With transition-state theory on rev-vdW-DF2//r2SCAN+rVV10, we obtain for the reaction Cl* + H* → HCl(g) (recombinative desorption) at an adatom and the nearest rest atom (Si-Cl and Ge-H) on otherwise clean Si(111)-(2×2) with adatoms (A = 1.54 nm² per surface cell) (remark: r2SCAN+rVV10 missed its lab check on barriers; the products lie above the transition state) a log10(k/s⁻¹) at 400 °C of 1.5, a log10(k/s⁻¹) at 600 °C of 4.2, a log10(k/s⁻¹) at 800 °C of 6.0 and a log10(k/s⁻¹) at 1000 °C of 7.2.

With PBE0-D3(BJ), we obtain for the gas-phase reaction Cu(thd)2 + HF → CuF(thd) + Hthd (thd: 2,2,6,6-tetramethyl-3,5-heptanedionato) (remark: not checked against measurements) a 298 K reaction enthalpy of 71.0 kJ mol⁻¹ and an entropy of reaction, ΔS_rxn (T = 298 K, P = 1 bar) of 71 J/(mol K).

Calculations on EtOH/Ti(0001) (clean surface) (0.84 intact molecules per nm²) with r2SCAN+rVV10 (remark: the slab's magnetism is unchecked; the slab's magnetism is probably much exaggerated; at best metastable, as a reacted form is lower in r2SCAN+rVV10) yield a Δφ upon adsorption of -0.87 eV and a magnitude of the net Hirshfeld spin moment on the adsorbate of 0.31 Bohr magnetons.

With ωB97X-D3(BJ), we obtain for gaseous Ru(cod) (name: (1,5-cyclooctadiene)ruthenium) a Hirshfeld atomic charge of Ru of 0.34 e and a Hirshfeld charge on the 1,5-cyclooctadiene ligand of -0.34 e.

Calculations on a free-standing 0.43 nm diameter [110] nanowire of TaAs in I41md (4 atoms per repeat, as Ta2As2) with RPBE on rescaled r2SCAN geometries (remark: this method missed its lab check on elements' work functions) yield a Φ of 4.47 eV.

Calculations on Al(N(CH₃)₂)3Cl adsorbed on the Al-terminated RuAl(100) surface with r2SCAN+rVV10//rev-vdW-DF2 (remark: the same calculation in rev-vdW-DF2 missed its lab check) yield a formation energy relative to Al(s), CH₄(g), NH₃(g), HCl(g) and H₂(g) of 0.44 eV.

With ωB97X-D3(BJ), we obtain for gaseous YH2(OH) (name: dihydrido(hydroxo)yttrium) a ZPE correction of 0.568 eV, a lowest harmonic vibrational frequency of 83 cm-1 and a highest ν_harm of 4000 cm-1.

Calculations on a free-standing β-Ga₂O₃ (010) slab (C2/m phase) with 10 cation layers (H₂O adsorbed on both surfaces at 7 per 69 Å² each, indexed to lattice parameters 12.2, 3.0 and 5.8 Å) with LDA on r2SCAN+rVV10 geometries (remark: the same calculation in r2SCAN+rVV10 missed its lab check) yield a surface energy (mean of both faces, relative to the crystal and free H2O at 0 K) of -1.00 J/m2 and a total-energy change on adsorption per H₂O added to the pristine slab (negative if stabilizing) of -1.614 eV.

With HSE06 on r2SCAN geometries, we obtain for a Zn atom (bonded to 4 O; 2.39 Å from the defect) at interstitial H (charge +1; as a hydroxyl; nearest metals Zn at 2.4 Å, Zn at 2.4 Å, Zn at 2.4 Å, In at 2.5 Å and In at 2.7 Å) in amorphous ternary oxide containing indium and zinc in a mole ratio of 1 to 3 (remark: such values missed their lab check; a learned potential made the glass; the sign means little, as η is near 1) a ⁶⁷Zn quadrupole coupling constant (C_Q) of -23.5 MHz.

Calculations on the full screw dislocation in Si in No. 227 (Burgers vector 1/2⟨110⟩, line along ⟨110⟩, core structure: glide set, reconstructed with a double period, dipole array with cores 19 Å apart) with r²SCAN (remark: the same calculation in HSE06 missed its lab check) yield a highest occupied electronic state referenced to the bulk valence band edge (bulk Eg = 0.77 eV) of 0.21 eV and a lowest unoccupied level relative to the bulk VBM (bulk band gap 0.77 eV) of 0.56 eV.

Calculations on a P4mm KNbO₃(001) ferroelectric capacitor with MoO₂-terminated SrMoO₃(001) top and bottom electrodes in short circuit (abrupt interfaces, cubic-phase perovskite SrMoO₃ strained to match a single-domain, KO-terminated film of 17 cation planes) with PBEsol with a finer k-mesh on r2SCAN+rVV10 geometries (remark: the same calculation in r2SCAN+rVV10 missed its lab check; sensitive to the k-mesh; carriers spilled into the film in r2SCAN+rVV10, so barriers and fields reflect a pinned band edge, not the interface; includes any change in the interface's bonding) yield a change in the interfacial barrier EC − EF on ferroelectric switching (P away from minus toward the electrode) of 0.37 eV.

With rev-vdW-DF2, we obtain for Mo(CO)₅* on the Mo/N-terminated β-Mo₂N(001) surface a q_ads (Bader) of -2.26 e, an adsorbate-induced work function change, one adsorbate per 1.62 nm² of 0.76 eV and an upper end of the adsorbate's harmonic vibrational spectrum of 1987 cm-1.